Calculated properties

Ga4AlSb4As (I-4m2, tetragonal) | LDA | Debye temperature from elastic wave velocities 283.0 K
calcium copper oxide CaCuO2 (C2/m, monoclinic), on the lattice of CaAuO2 | r²SCAN | ω_max(Γ) of the simulation cell 565.2 cm-1
MgGeAs2 (magnesium germanium arsenide) (Pna21, orthorhombic) | HISS | hole effective mass (harmonic mean over directions) 0.273 m0
Mg2CdO3 (P-3m1) | HSE12 | computed smallest direct gap 4.250 eV
Ba-Mg-Au-Zn compound BaMg2AuZn (I4mm, tetragonal) | PET-MAD-S 1.6 (machine-learned potential) | bulk modulus K 40 GPa
Ca-Cu-Au-Bi compound Ca6CuAu2Bi3 (Immm, orthorhombic) | HISS (remark: doubtful: the k-points may have missed a band edge, or a crossing of bands) | computed band gap 0.17 eV
lithium thallium chloride LiTlCl2 (Cmcm, orthorhombic), +3% biaxial strain in the (010) plane, other dimensions held | HSE06 | computed band gap 4.38 eV
SrNiAlGe2 (I4mm) | MACE-MPA-0 (machine-learned potential) | c44 40.79 GPa | ν (Hill average) 0.278 | polycrystalline P-wave velocity 4.697 km s⁻¹ | v_t (polycrystal) 2.603 km s⁻¹ | Debye temperature from elastic wave velocities 320.3 K
Cs4OBrI (I4mm) | r²SCAN+D3(BJ)-ATM | heat of formation -1.69 eV/atom
Sn2Ge4SiC (Fmm2, orthorhombic), +1.6% uniaxial strain along [001] | r²SCAN+D3(BJ) | computed band gap 0.00 eV
CaZnP (C2/m), +1% uniaxial strain along [010] | GGA-PBEsol | computed smallest direct gap 0.712 eV
Pd-Zn compound Pd2Zn3 (R-3m, rhombohedral) | GGA-PBEsol (remark: without LO-TO splitting) | highest optical phonon frequency at Γ 214 cm-1
mercury lead chloride HgPb2Cl4 (C2/m, monoclinic) | PET-OMAD-S (machine-learned potential) | cell volume per atom 35.0 Å^3/atom
indium copper oxide InCu3O2 (R-3m, rhombohedral), at 10 GPa | HSE12s+SOC | electronic density of states near the Fermi level (within about 0.2 eV) 0.081 states/eV per atom
Y-Pt-Au compound YPt2Au3 (Imm2, orthorhombic) | GGA-PBEsol (remark: without LO-TO splitting) | highest optical phonon frequency at Γ 253 cm-1
Ag2AsS3 (Imm2, orthorhombic), -3% biaxial strain in the (100) plane | r²SCAN (remark: doubtful) | ΔE vs. the undeformed cell 10.30 meV atom⁻¹
AgAt (silver astatide) (F-43m, cubic) | r²SCAN | heat of formation -0.38 eV/atom
MgZrNi2 (P4/mmm) | r²SCAN | electron-phonon resistivity at 300 K 18.1 μΩ-cm
Sr2AlTaO6 (Fm-3m), on the lattice of Ba2AlTaO6 | r²SCAN+D3(BJ) | computed smallest direct gap 4.084 eV
Ag-Hg-Cu compound AgHg2Cu3 (P-3m1, trigonal) | GGA-PBEsol | lowest optical phonon frequency at Γ (imaginary shown as negative) 55.51 cm-1
scandium zinc nitride Sc3ZnN (P63/m, hexagonal) | HSE06 | electronic density of states near the Fermi level (within about 0.2 eV) 0.171 states/eV per atom
manganese platinum bromide MnPtBr6 (R-3, rhombohedral) | vdW-DF-cx | net spin moment 0.00 μ_B/atom
sodium silver thallium chloride Na2AgTlCl6 (R3, rhombohedral) | GGA-PBEsol (remark: doubtful) | hole effective mass (harmonic mean over directions) 1.322 m0
CdZn2HgSTe3 (Amm2, orthorhombic) | PET-OMat-S (machine-learned potential) | v_t (polycrystal) 1.732 km s⁻¹ | Debye temperature from elastic wave velocities 185.0 K